Simulation summary

Pt3Hf2 (Cmcm, No. 63)
functional: r2SCAN+rVV10
magnetic moment: 0.0 Bohr magnetons per atom

SnHgCu2SeS3 (Cm, No. 8)
functional: HSE06 hybrid DFT
magnetic moment: 0.0 Bohr magnetons per atom

Sc4SiTe3 (Pm-3m)
functional: r2SCAN+rVV10
magnetic moment: 0.0 Bohr magnetons per atom

Sb3Te2Se (P-3m1, No. 164)
functional: vdW-DF-cx
magnetic moment: 0.0 Bohr magnetons per atom

CoSnP2O8 (C2/m, No. 12)
functional: r2SCAN+U
magnetic moment: 0.0 Bohr magnetons per atom

GeSb3S6 (R3, No. 146)
functional: r2SCAN+rVV10
magnetic moment: 0.0 Bohr magnetons per atom

Cu2Cs2Sb2Se5 (P-1, No. 2)
functional: r2SCAN+rVV10
magnetic moment: 0.0 Bohr magnetons per atom

TiGeO4 (P-42_1m, No. 113)
functional: r2SCAN meta-GGA
magnetic moment: 0.0 Bohr magnetons per atom

Ni5ZrO10B2 (Pnma, No. 62)
functional: r2SCAN+U
magnetic moment: 0.0 Bohr magnetons per atom

SnCoGe (F-43m, No. 216)
functional: r2SCAN meta-GGA
magnetic moment: 0.0 Bohr magnetons per atom

Zn2SiO4 (Pbca, No. 61)
functional: r2SCANh
magnetic moment: 0.0 Bohr magnetons per atom

Cu2BaSiS4 (I222, No. 23)
functional: r2SCAN+rVV10
magnetic moment: 0.0 Bohr magnetons per atom